When zinc-blende GaP is calculated with HSE06 with spin-orbit coupling where it matters, averaged at 300 K, over all directions, the average hole effective mass (HSE06) is 0.50 mₑ. Experiment gives GaP (F-43m) a hole mass of 0.5 m_e (zincblende, 300 K).